Computed values

In17NbSb6S36 (space group Pm)
functional: HSEsol
net moment: 0.00 μB/atom